Relaxed structures from a DFT study of interstitial H near the interface of amorphous Al2O3 on β-Ga2O3(-201)

They can include metastable forms and reference structures, such as a clean host or a free molecule. Learned potentials proposed many of the starting structures, and made any amorphous part.

A periodic cell (Al48Ga60HO162, charge +1), relaxed in r2SCAN:
271
Lattice="10.5862 0 0 0.3246 10.5813 0 0 0 25.3893" pbc="T T T"
Al 0.466 9.96 0.014
Ga 5.979 8.697 0.115
Ga 3.683 6.678 0.199
Ga 9.882 2.296 0.311
Ga 7.842 0.162 0.425
Ga 1.696 4.263 0.425
O 3.385 4.873 0.823
O 5.451 6.96 0.788
O 7.607 9.098 1.048
O 0.993 2.697 1.077
O 6.231 4.026 1.142
O 0.406 5.553 1.052
O 4.771 9.962 1.112
O 9.601 0.492 1.181
O 3.881 1.922 1.238
O 8.385 6.132 1.156
O 6.639 1.436 1.265
O 2.621 7.705 1.285
O 10.491 8.514 1.317
O 1.864 10.435 1.301
O 8.885 3.346 1.525
Ga 6.458 5.905 2.012
Ga 4.332 3.774 2.087
Ga 2.1 1.609 2.192
Ga 1.048 7.198 2.227
Ga 8.697 8.061 2.196
Ga 3.226 9.284 2.16
Ga 5.082 0.792 2.414
Ga 7.244 2.919 2.458
Ga 9.37 5.003 2.466
Ga 10.862 10.112 2.612
O 4.95 5.317 3.122
O 2.771 3.217 3.172
O 7.134 7.371 3.156
O 3.323 0.395 3.302
O 5.498 2.537 3.336
O 9.896 6.752 3.255
O 0.638 1.105 3.441
O 7.666 4.646 3.37
O 2.089 6.065 3.429
O 4.298 8.204 3.428
O 1.5 8.852 3.416
O 10.555 4.022 3.529
O 9.278 9.473 3.476
O 6.462 10.268 3.537
O 8.26 1.781 3.621
Ga 9.961 2.333 3.821
Ga 3.805 6.51 3.951
Ga 6.001 8.541 4.016
Ga 1.691 4.394 4.059
Ga 7.802 0.103 4.185
Ga 9.766 6.886 5.126
Ga 3.201 0.512 5.153
Ga 5.395 2.632 5.192
Ga 7.58 4.748 5.217
Ga 1.39 8.952 5.256
H 0.613 2.376 5.609
O 4.896 0.951 5.738
O 9.288 5.204 5.72
O 0.861 7.274 5.747
O 10.209 2.464 5.759
O 7.11 3.044 5.764
O 3.074 9.432 5.773
O 1.533 4.486 5.936
O 3.687 6.594 5.865
O 8.613 8.051 5.947
O 5.878 8.698 5.906
O 7.703 0.276 6.031
O 2.05 1.694 6.001
O 4.248 3.818 5.958
O 6.427 5.939 5.953
O 10.815 10.161 6.037
Ga 1.926 6.221 6.95
Ga 4.11 8.325 6.942
Ga 2.709 3.247 7.006
Ga 10.317 4.176 6.984
Ga 4.873 5.366 6.953
Ga 7.066 7.465 6.97
Ga 9.239 9.558 6.997
Ga 6.243 10.438 6.978
Ga 7.983 1.989 7.114
Ga 0.539 1.026 7.152
O 8.744 3.542 7.928
O 9.327 0.83 7.998
O 0.901 2.867 7.992
O 3.123 4.997 7.994
O 0.374 5.652 8.013
O 5.297 7.101 7.978
O 2.553 7.739 7.966
O 7.481 9.217 7.995
O 4.733 9.847 7.998
O 6.492 1.395 8.067
O 3.715 2.154 8.222
O 5.923 4.28 8.201
O 8.114 6.388 8.201
O 10.291 8.508 8.228
O 1.918 10.571 8.285
Ga 3.289 0.461 8.814
Ga 5.373 2.645 8.829
Ga 7.6 4.733 8.804
Ga 9.79 6.835 8.809
Ga 1.41 8.885 8.819
Ga 9.202 0.914 9.895
Ga 0.794 3.044 9.87
Ga 2.982 5.153 9.871
Ga 5.173 7.252 9.852
Ga 7.348 9.364 9.866
O 0.326 1.343 10.391
O 2.499 3.461 10.397
O 4.682 5.576 10.422
O 6.873 7.676 10.407
O 9.051 9.803 10.397
O 8.028 2.125 10.608
O 10.206 4.243 10.607
O 4.002 8.442 10.612
O 6.182 10.572 10.611
O 3.132 0.633 10.652
O 5.287 2.772 10.674
O 7.478 4.885 10.66
O 1.823 6.346 10.651
O 9.67 6.987 10.663
O 1.257 9.075 10.656
Ga 1.359 0.275 11.646
Ga 4.646 9.977 11.65
Ga 6.48 1.527 11.659
Ga 3.53 2.41 11.685
Ga 8.664 3.662 11.666
Ga 5.696 4.529 11.717
Ga 0.258 5.765 11.69
Ga 7.891 6.631 11.709
Ga 2.458 7.867 11.683
Ga 10.088 8.732 11.677
O 1.98 1.81 12.641
O 10.703 10.289 12.624
O 4.737 1.168 12.722
O 6.932 3.294 12.733
O 4.125 3.96 12.669
O 6.326 6.066 12.695
O 8.526 8.176 12.657
O 2.878 9.604 12.677
O 7.529 0.441 12.822
O 9.719 2.573 12.813
O 1.302 4.673 12.837
O 9.118 5.41 12.766
O 0.686 7.528 12.79
O 5.691 8.9 12.828
O 3.47 6.837 12.943
Ga 9.22 0.902 13.361
Ga 0.818 3.003 13.401
Ga 7.371 9.351 13.422
Ga 2.962 5.149 13.467
Ga 5.165 7.265 13.474
Al 4.67 1.206 14.53
Al 6.886 3.379 14.538
Al 2.792 9.73 14.45
Al 9.136 5.493 14.598
Al 0.563 7.638 14.61
O 4.454 10.145 14.938
O 6.3 1.756 14.993
O 1.294 0.251 15.141
O 8.547 3.869 15.066
O 0.188 5.967 15.11
O 9.084 0.984 15.189
O 0.736 2.923 15.223
O 5.665 4.531 15.203
O 2.166 8.231 15.163
O 2.877 5.05 15.27
O 8.009 6.677 15.306
O 5.331 7.37 15.314
O 7.265 9.491 15.256
O 3.524 2.309 15.352
O 9.984 8.756 15.394
Al 6.433 6.069 15.924
Al 1.854 1.718 16.012
Al 7.304 0.676 16.119
Al 4.061 3.896 16.1
Al 9.637 2.734 16.219
Al 5.56 9.052 16.168
Al 10.496 10.354 16.178
Al 1.353 5.152 16.45
Al 8.457 8.295 16.426
Al 2.341 8.306 16.973
O 5.641 0.132 17.055
O 0.107 1.377 17.124
O 7.969 2.259 17.064
O 10.468 4.177 17.186
O 8.722 10.202 17.236
O 1.497 6.779 17.343
O 6.745 8.079 17.335
O 3.949 9.048 17.258
O 2.64 4.165 17.429
O 6.931 5.243 17.392
O 2.605 1.035 17.545
O 1.037 9.457 17.451
O 5.089 3.514 17.662
O 9.304 7.19 17.699
Al 4.092 0.141 17.915
Al 6.969 3.402 18.092
Al 1.078 0.427 18.284
Al 8.208 5.938 18.364
Al 3.805 4.112 18.721
Al 0.318 7.42 18.684
Al 7.787 0.536 18.818
Al 10.207 4.1 18.919
O 8.455 4.249 18.992
Al 6.622 8.267 19.11
O 6.617 1.909 19.164
O 10.689 5.746 19.554
O 2.1 7.907 19.616
O 4.362 0.439 19.663
O 4.169 5.56 19.657
O 7.476 6.801 19.721
O 4.92 8.335 19.713
O 7.537 9.63 19.706
O 9.133 0.687 19.895
O 0.456 2.869 19.859
O 10.295 8.584 19.918
O 1.161 0.172 19.955
O 3.481 2.934 19.998
Al 3.602 7.173 20.11
Al 5.205 2.059 20.27
Al 1.934 3.067 20.814
Al 1.227 9.102 20.842
Al 4.406 9.709 20.792
Al 10.524 1.275 20.896
Al 9.051 9.601 20.857
O 5.806 3.716 20.96
Al 5.028 5.299 21.33
Al 0.321 5.822 21.299
Al 7.983 6.494 21.393
O 1.659 4.661 21.662
O 4.081 6.859 21.8
O 2.907 9.425 21.766
O 9.239 5.239 21.852
O 8.641 8.032 21.918
O 10.595 10.24 21.922
O 5.389 1.47 21.971
O 1.568 1.824 21.952
O 0.903 7.325 21.995
O 6.404 6.237 22.079
O 5.532 9.314 22.089
O 9.489 2.212 22.242
O 8.137 10.54 22.33
Al 6.15 0.066 22.743
Al 5.591 3.133 22.744
O 4.285 4.411 22.76
Al 5.479 7.639 22.822
Al 8.876 3.735 22.894
Al 9.261 0.644 23.202
Al 2.646 4.77 23.155
O 7.175 3.698 23.478
Al 3.1 9.412 23.551
Al 1.738 1.728 23.671
Al 0.976 7.378 23.725
Al 8.621 8.311 23.66
O 6.917 7.969 23.994
O 3.046 0.532 24.105
O 2.052 3.419 24.143
O 2.188 6.135 24.216
O 9.861 7.055 24.233
O 4.262 8.155 24.192
O 1.522 8.958 24.261
O 0.234 1.042 24.357
O 5.245 2.421 24.398
O 9.715 4.13 24.443
O 9.41 9.742 24.411
O 6.191 10.502 24.503
O 8.249 1.695 24.695
Al 4.481 0.972 25.14
Al 6.792 2.878 25.116
Al 9.584 5.677 25.285

A periodic cell (Al48Ga60HO162, charge -1), relaxed in r2SCAN:
271
Lattice="10.5862 0 0 0.3246 10.5813 0 0 0 25.3893" pbc="T T T"
Al 0.454 9.952 0.031
Ga 5.966 8.7 0.123
Ga 3.674 6.679 0.218
Ga 9.865 2.269 0.345
Ga 7.822 0.166 0.413
Ga 1.681 4.258 0.441
O 3.376 4.877 0.796
O 5.445 6.96 0.776
O 0.394 5.543 1.045
O 7.604 9.094 1.022
O 0.972 2.688 1.056
O 8.377 6.156 1.144
O 4.761 9.973 1.089
O 9.583 0.489 1.165
O 6.637 1.456 1.232
O 3.877 1.927 1.226
O 6.177 4.039 1.153
O 2.599 7.74 1.242
O 8.77 3.423 1.347
O 10.481 8.522 1.295
O 1.839 10.456 1.303
Ga 6.443 5.903 2.027
Ga 4.329 3.782 2.081
Ga 2.062 1.631 2.226
Ga 1.036 7.222 2.223
Ga 8.687 8.056 2.189
Ga 3.206 9.301 2.161
Ga 5.06 0.809 2.417
Ga 7.256 2.913 2.469
Ga 9.357 4.977 2.461
Ga 10.839 10.156 2.641
O 2.742 3.246 3.115
O 4.924 5.33 3.127
O 9.882 6.751 3.233
O 7.113 7.386 3.151
O 3.308 0.404 3.283
O 5.496 2.532 3.329
O 7.641 4.659 3.331
O 2.081 6.071 3.355
O 4.291 8.205 3.393
O 1.491 8.86 3.393
O 0.619 1.127 3.469
O 8.328 1.781 3.53
O 10.511 3.955 3.518
O 9.258 9.479 3.456
O 6.465 10.273 3.489
Ga 1.654 4.408 4.048
Ga 3.775 6.52 3.971
Ga 5.981 8.563 4.024
Ga 7.798 0.143 4.173
Ga 9.997 2.305 4.202
Ga 3.175 0.534 5.144
Ga 9.723 6.936 5.11
Ga 5.424 2.612 5.2
Ga 7.506 4.794 5.186
Ga 1.412 8.905 5.245
O 4.881 0.938 5.703
O 7.118 3.075 5.719
H 0.167 3.63 5.737
O 0.849 7.234 5.698
O 3.085 9.437 5.732
O 1.976 4.669 5.823
O 9.126 5.351 5.753
O 2.041 1.727 5.943
O 9.648 1.853 5.924
O 3.732 6.682 5.867
O 5.859 8.71 5.905
O 7.602 0.189 6.005
O 4.353 3.786 6.038
O 6.375 5.978 5.958
O 8.589 8.091 5.962
O 10.843 10.031 6.071
Ga 2.688 3.268 6.933
Ga 1.943 6.234 6.925
Ga 4.111 8.354 6.934
Ga 0.481 1.107 6.961
Ga 8.09 1.962 7.004
Ga 10.204 4.214 7.022
Ga 4.855 5.384 6.966
Ga 7.06 7.479 6.971
Ga 9.226 9.581 7.012
Ga 6.235 10.457 6.972
O 2.518 7.792 7.935
O 6.516 1.442 7.994
O 0.925 2.876 7.982
O 8.723 3.537 8.005
O 3.147 5.05 8.026
O 0.371 5.658 7.993
O 5.29 7.131 8.001
O 7.439 9.203 8.021
O 4.701 9.89 7.989
O 9.269 0.701 8.069
O 1.527 0.076 8.236
O 3.697 2.2 8.22
O 8.09 6.409 8.248
O 5.901 4.334 8.258
O 10.249 8.505 8.269
Ga 3.226 0.514 8.757
Ga 5.385 2.653 8.773
Ga 7.588 4.74 8.816
Ga 9.79 6.827 8.807
Ga 1.369 8.963 8.755
Ga 0.803 3.018 9.823
Ga 9.198 0.875 9.894
Ga 2.996 5.14 9.87
Ga 5.184 7.238 9.854
Ga 7.354 9.338 9.868
O 0.304 1.351 10.441
O 2.487 3.464 10.431
O 4.677 5.585 10.48
O 6.866 7.667 10.464
O 9.028 9.784 10.478
O 3.126 0.629 10.629
O 8.044 2.094 10.648
O 10.227 4.215 10.624
O 4.014 8.425 10.625
O 1.262 9.08 10.634
O 6.194 10.555 10.621
O 5.295 2.76 10.655
O 7.486 4.875 10.689
O 1.833 6.325 10.671
O 9.675 6.963 10.679
Ga 1.36 0.264 11.627
Ga 6.482 1.514 11.641
Ga 4.646 9.971 11.619
Ga 3.537 2.398 11.659
Ga 8.68 3.637 11.655
Ga 5.708 4.511 11.716
Ga 0.269 5.738 11.678
Ga 7.902 6.61 11.725
Ga 2.461 7.862 11.655
Ga 10.096 8.712 11.678
O 10.718 10.268 12.65
O 4.739 1.161 12.715
O 2 1.787 12.658
O 6.933 3.282 12.743
O 4.137 3.937 12.684
O 6.338 6.044 12.735
O 8.542 8.146 12.699
O 2.883 9.599 12.669
O 9.13 5.392 12.783
O 0.696 7.524 12.79
O 5.682 8.905 12.843
O 7.517 0.441 12.853
O 9.715 2.573 12.851
O 1.301 4.67 12.866
O 3.463 6.84 12.957
Ga 9.222 0.887 13.347
Ga 0.831 2.985 13.388
Ga 7.372 9.338 13.409
Ga 2.974 5.14 13.454
Ga 5.165 7.259 13.461
Al 2.795 9.728 14.434
Al 4.67 1.206 14.513
Al 6.887 3.373 14.533
Al 9.144 5.484 14.6
Al 0.567 7.636 14.596
O 4.451 10.15 14.946
O 6.296 1.756 15.008
O 8.542 3.866 15.09
O 0.192 5.97 15.122
O 1.299 0.24 15.152
O 9.087 0.98 15.189
O 0.743 2.912 15.222
O 5.668 4.521 15.214
O 2.168 8.232 15.16
O 2.885 5.045 15.267
O 8.018 6.668 15.322
O 5.337 7.367 15.314
O 7.267 9.484 15.255
O 3.53 2.303 15.359
O 9.992 8.75 15.398
Al 6.435 6.063 15.917
Al 1.86 1.712 16.009
Al 7.311 0.664 16.107
Al 4.065 3.893 16.098
Al 9.646 2.725 16.214
Al 5.565 9.049 16.161
Al 10.502 10.35 16.172
Al 1.362 5.154 16.442
Al 8.462 8.292 16.422
Al 2.344 8.308 16.963
O 5.649 0.123 17.064
O 0.11 1.371 17.126
O 7.978 2.24 17.084
O 10.481 4.173 17.185
O 8.73 10.194 17.229
O 1.51 6.78 17.345
O 6.751 8.079 17.337
O 3.952 9.045 17.258
O 2.648 4.169 17.431
O 6.925 5.247 17.398
O 2.606 1.032 17.547
O 1.04 9.451 17.456
O 5.092 3.511 17.667
O 9.312 7.191 17.702
Al 4.096 0.139 17.915
Al 6.974 3.404 18.093
Al 1.077 0.424 18.288
Al 8.205 5.947 18.362
Al 3.81 4.117 18.723
Al 0.329 7.429 18.685
Al 7.799 0.554 18.802
Al 10.219 4.11 18.917
O 8.465 4.258 18.983
Al 6.628 8.283 19.108
O 6.621 1.919 19.173
O 10.708 5.752 19.552
O 2.102 7.912 19.621
O 4.364 0.448 19.663
O 4.174 5.569 19.652
O 7.479 6.815 19.718
O 4.922 8.349 19.705
O 7.546 9.646 19.694
O 9.15 0.699 19.873
O 0.468 2.88 19.857
O 10.296 8.591 19.917
O 1.17 0.175 19.957
O 3.485 2.945 20.004
Al 3.609 7.183 20.106
Al 5.21 2.072 20.278
Al 1.938 3.077 20.826
Al 4.409 9.72 20.795
Al 10.527 1.282 20.9
Al 1.225 9.106 20.854
Al 9.052 9.62 20.86
O 5.814 3.729 20.964
Al 5.03 5.308 21.336
Al 0.326 5.832 21.301
Al 7.985 6.511 21.393
O 1.665 4.671 21.667
O 9.237 5.252 21.823
O 4.088 6.871 21.791
O 2.913 9.434 21.768
O 8.636 8.05 21.922
O 10.594 10.249 21.912
O 5.389 1.484 21.973
O 1.569 1.831 21.957
O 0.898 7.341 21.993
O 6.406 6.25 22.072
O 5.55 9.324 22.072
O 9.492 2.223 22.222
O 8.139 10.572 22.301
Al 6.158 0.08 22.741
Al 5.608 3.145 22.764
O 4.288 4.419 22.758
Al 5.48 7.655 22.825
Al 8.889 3.748 22.887
Al 9.254 0.661 23.213
Al 2.648 4.772 23.172
O 7.192 3.72 23.485
Al 3.096 9.425 23.562
Al 1.734 1.732 23.685
Al 0.972 7.386 23.73
Al 8.62 8.301 23.676
O 6.912 7.972 23.989
O 3.055 0.545 24.098
O 2.061 3.42 24.146
O 2.19 6.153 24.197
O 9.858 7.053 24.227
O 4.264 8.173 24.176
O 1.514 8.97 24.25
O 0.23 1.037 24.347
O 5.276 2.43 24.401
O 9.761 4.169 24.38
O 9.405 9.74 24.392
O 6.196 10.506 24.49
O 8.257 1.679 24.655
Al 4.494 0.985 25.148
Al 6.823 2.899 25.154
Al 9.573 5.667 25.286

A periodic cell (Al48Ga60HO162, charge -1), relaxed in r2SCAN:
271
Lattice="10.5862 0 0 0.3246 10.5813 0 0 0 25.3893" pbc="T T T"
Al 0.46 9.929 0.025
Ga 5.984 8.671 0.126
Ga 3.686 6.667 0.199
Ga 9.864 2.247 0.331
Ga 7.828 0.134 0.402
Ga 1.732 4.189 0.528
O 3.43 4.859 0.748
O 5.458 6.94 0.779
O 0.968 2.612 1.041
O 7.621 9.062 1.021
O 6.221 4.03 1.127
O 0.426 5.491 1.081
O 4.785 9.94 1.058
O 9.585 0.457 1.165
O 6.665 1.43 1.223
O 3.892 1.897 1.206
O 8.41 6.128 1.166
O 2.617 7.691 1.277
O 10.487 8.479 1.308
O 1.833 10.41 1.288
O 8.818 3.383 1.404
Ga 4.38 3.761 2.035
Ga 6.465 5.884 2.024
Ga 2.087 1.571 2.196
Ga 8.7 8.025 2.196
Ga 3.224 9.267 2.165
Ga 1.049 7.194 2.258
Ga 5.068 0.788 2.405
Ga 7.289 2.887 2.478
Ga 9.378 4.944 2.493
Ga 10.845 10.113 2.631
O 2.667 3.329 2.923
O 4.942 5.299 3.117
O 3.31 0.306 3.219
O 7.127 7.364 3.153
O 5.556 2.527 3.266
O 9.905 6.71 3.268
O 7.666 4.634 3.359
O 2.082 6.051 3.439
O 4.308 8.165 3.406
O 1.489 8.832 3.407
O 0.651 1.078 3.486
O 9.258 9.454 3.456
O 6.464 10.252 3.496
O 8.351 1.752 3.592
O 10.518 3.921 3.574
Ga 3.802 6.487 3.969
Ga 5.991 8.537 4.029
Ga 1.658 4.37 4.052
Ga 7.79 0.106 4.176
Ga 10.026 2.252 4.169
H 3.637 2.212 4.552
Ga 3.256 0.683 5.128
Ga 9.771 6.87 5.144
Ga 5.21 2.583 5.153
Ga 7.529 4.709 5.219
Ga 1.44 8.989 5.255
O 6.98 3.037 5.733
O 9.245 5.194 5.723
O 0.867 7.305 5.739
O 3.115 9.527 5.732
O 5.009 0.848 5.825
O 1.496 4.491 5.921
O 3.668 6.631 5.87
O 5.882 8.665 5.911
O 7.735 0.245 6.019
O 9.846 2.398 6.008
O 6.421 5.941 5.965
O 8.626 8.041 5.966
O 10.814 10.158 6.002
O 2.003 1.691 6.1
O 4.242 3.889 6.05
Ga 4.106 8.39 6.912
Ga 0.479 1.127 7.041
Ga 8.073 2.032 6.987
Ga 2.669 3.259 6.995
Ga 10.276 4.145 6.989
Ga 4.862 5.402 6.984
Ga 1.906 6.247 6.95
Ga 7.064 7.467 6.953
Ga 9.259 9.578 6.982
Ga 6.292 10.459 7.057
O 2.533 7.804 7.942
O 9.328 0.786 8.02
O 0.891 2.946 8.033
O 8.708 3.576 8.006
O 3.075 5.05 8.018
O 0.336 5.681 7.987
O 5.274 7.121 7.984
O 7.478 9.214 8.013
O 6.597 1.429 8.092
O 4.735 9.849 8.059
O 3.725 2.193 8.244
O 8.079 6.43 8.243
O 1.53 0.068 8.288
O 5.888 4.335 8.271
O 10.269 8.533 8.251
Ga 3.246 0.498 8.762
Ga 5.415 2.643 8.792
Ga 7.579 4.762 8.821
Ga 9.775 6.854 8.801
Ga 1.389 8.954 8.79
Ga 5.162 7.265 9.839
Ga 9.19 0.927 9.863
Ga 0.782 3.062 9.876
Ga 2.971 5.163 9.872
Ga 7.351 9.366 9.87
O 0.293 1.379 10.445
O 2.482 3.483 10.439
O 6.848 7.694 10.445
O 9.034 9.827 10.441
O 4.658 5.607 10.466
O 3.122 0.645 10.64
O 10.205 4.257 10.649
O 3.998 8.441 10.636
O 6.19 10.573 10.632
O 8.043 2.125 10.659
O 5.294 2.78 10.671
O 7.47 4.904 10.694
O 1.816 6.351 10.677
O 9.659 7 10.673
O 1.25 9.092 10.655
Ga 1.353 0.287 11.63
Ga 4.637 9.989 11.627
Ga 6.48 1.536 11.651
Ga 3.534 2.413 11.665
Ga 8.663 3.668 11.675
Ga 5.694 4.536 11.712
Ga 0.251 5.779 11.698
Ga 7.883 6.639 11.717
Ga 2.451 7.88 11.674
Ga 10.082 8.746 11.672
O 10.708 10.291 12.649
O 4.732 1.177 12.725
O 1.99 1.811 12.66
O 4.13 3.958 12.686
O 6.322 6.07 12.726
O 8.523 8.183 12.678
O 2.871 9.616 12.679
O 6.928 3.308 12.751
O 9.114 5.427 12.79
O 0.677 7.54 12.798
O 5.672 8.923 12.85
O 7.513 0.462 12.857
O 9.709 2.598 12.86
O 1.292 4.691 12.869
O 3.452 6.856 12.968
Ga 9.217 0.911 13.351
Ga 0.825 3.008 13.398
Ga 7.36 9.363 13.416
Ga 2.966 5.155 13.462
Ga 5.155 7.277 13.469
Al 2.786 9.742 14.444
Al 4.663 1.218 14.521
Al 6.88 3.389 14.543
Al 9.134 5.501 14.606
Al 0.559 7.647 14.606
O 6.29 1.769 15.013
O 4.443 10.162 14.953
O 8.537 3.883 15.092
O 0.183 5.98 15.127
O 1.29 0.257 15.154
O 9.083 0.992 15.193
O 0.739 2.931 15.231
O 5.661 4.538 15.221
O 2.16 8.245 15.167
O 2.878 5.056 15.274
O 8.009 6.685 15.326
O 5.329 7.38 15.32
O 7.26 9.498 15.26
O 3.522 2.316 15.363
O 9.984 8.761 15.404
Al 6.428 6.079 15.93
Al 1.854 1.726 16.017
Al 7.304 0.678 16.116
Al 4.06 3.903 16.102
Al 9.638 2.738 16.218
Al 5.559 9.06 16.167
Al 10.499 10.363 16.175
Al 1.354 5.157 16.447
Al 8.458 8.299 16.429
Al 2.337 8.315 16.972
O 5.641 0.131 17.067
O 0.105 1.383 17.131
O 7.971 2.257 17.077
O 10.473 4.181 17.194
O 8.722 10.204 17.235
O 1.503 6.784 17.347
O 6.747 8.082 17.34
O 3.945 9.051 17.262
O 2.641 4.168 17.433
O 6.925 5.25 17.403
O 1.036 9.464 17.456
O 2.602 1.04 17.552
O 5.089 3.512 17.671
O 9.31 7.19 17.706
Al 4.088 0.142 17.919
Al 6.97 3.404 18.098
Al 1.072 0.433 18.293
Al 8.209 5.942 18.367
Al 3.802 4.109 18.727
Al 0.327 7.416 18.693
Al 7.799 0.542 18.816
Al 10.217 4.101 18.927
O 8.463 4.253 18.991
Al 6.628 8.273 19.114
O 6.622 1.91 19.171
O 10.709 5.742 19.561
O 2.103 7.905 19.618
O 4.364 0.44 19.666
O 4.166 5.559 19.655
O 7.482 6.808 19.724
O 4.922 8.34 19.704
O 7.548 9.634 19.702
O 9.157 0.69 19.874
O 0.471 2.872 19.863
O 10.298 8.583 19.918
O 1.176 0.168 19.96
O 3.48 2.933 20.004
Al 3.608 7.175 20.109
Al 5.209 2.062 20.276
Al 1.94 3.068 20.838
Al 4.413 9.709 20.797
Al 10.534 1.271 20.905
Al 1.229 9.097 20.854
Al 9.058 9.603 20.867
O 5.807 3.716 20.96
Al 5.022 5.293 21.34
Al 0.328 5.814 21.313
Al 7.986 6.491 21.398
O 1.662 4.654 21.69
O 9.239 5.233 21.833
O 4.094 6.862 21.79
O 2.917 9.417 21.767
O 8.644 8.028 21.93
O 10.602 10.232 21.911
O 5.394 1.466 21.966
O 1.577 1.818 21.966
O 0.898 7.328 21.992
O 6.406 6.228 22.073
O 5.558 9.307 22.071
O 9.501 2.207 22.224
O 8.152 10.562 22.29
Al 6.171 0.064 22.73
Al 5.604 3.127 22.76
O 4.281 4.398 22.759
Al 5.486 7.637 22.824
Al 8.889 3.726 22.895
Al 9.265 0.639 23.21
Al 2.644 4.742 23.204
O 7.19 3.692 23.477
Al 3.1 9.401 23.56
Al 1.74 1.712 23.695
Al 0.982 7.364 23.729
Al 8.63 8.262 23.687
O 6.919 7.943 23.989
O 3.063 0.519 24.095
O 2.062 3.394 24.179
O 2.205 6.149 24.193
O 9.874 7.017 24.241
O 4.27 8.15 24.175
O 0.234 1.001 24.337
O 1.521 8.945 24.253
O 5.275 2.403 24.396
O 9.747 4.133 24.402
O 9.409 9.711 24.388
O 6.229 10.489 24.479
O 8.271 1.663 24.652
Al 4.509 0.944 25.136
Al 6.822 2.868 25.143
Al 9.61 5.633 25.311
